First-principles data

| Compound | Symmetry | System | Functional | Binding energy of a single interstitial Ne atom [eV] | Volume occupied by a single inserted Ne atom [Å3] | net cell magnetic moment change ΔM for one added Ne atom [Bohr magnetons] |
|---|---|---|---|---|---|---|
| AlB2-type TiB2 | P6/mmm | interstitial Ne | r2SCAN | -10.67 | 15.2 | 0.00 |